Compound, Symmetry, System, Functional, Remark, Result
InAl2NAs2, P3m1, -, PBEsol+D3(BJ), doubtful: it includes the strain energy of another functional's geometry, formation energy -0.15 eV per atom
IrSbP, P21/c, +0.8% biaxial strain in the (001) plane, DFT-r2SCAN, doubtful, average electron effective mass 0.45 m₀